r²SCAN run on ZrHfBa2N4(100) slab in I-4 (remark: on (100), C next to Ba, H to Ba and N) finished: activation barrier E_a for CH4(ads) dissociation calculated with the r2SCAN functional = 0.47 eV, DFT-r2SCAN reaction barrier for CH4 dissociation starting from the free molecule and clean surface = 0.08 eV, DFT-r2SCAN transition-state energy for bond cleavage in CH4 = 0.08 eV
r²SCAN run on Bi14Rh3(111) slab in Fddd (remark: on the RhBi side of (111), next to Rh) finished: activation barrier E_a for CH4(ads) dissociation calculated with the r2SCAN functional = 0.82 eV, DFT-r2SCAN reaction barrier for CH4 dissociation starting from the free molecule and clean surface = 0.64 eV, adsorption energy ΔE_ads of CH4 dissociated into neighboring fragments, calculated with r2SCAN = 0.38 eV, DFT-r2SCAN transition-state energy for bond cleavage in CH4 = 0.64 eV